Task: estimate the r2SCAN result for cubic perovskite CsHgF3(210) (top layer half a plane of CsF, then HgF2).
Answer: surface energy 0.34 J/m2

Task: estimate the r²SCAN+rVV10 result for As2Se3(101) (Pnma, No. 62) (top layer Se, then Se).
Answer: computed gap at face 0.76 eV

Q: What does r²SCAN+rVV10 give for the (20-1) surface of K2SmP2S7 (C2) (ending in S over SmS3)?
A: The surface energy is 0.28 J/m2.

Q: What does r²SCAN+rVV10 give for a random alloy of Pb0.255Ca0.745S (Fm-3m, No. 225)?
A: The mean nearest neighbour distances (Pb–S) is 2.94 Å and the mean nearest neighbour distances (Ca–S) is 2.86 Å.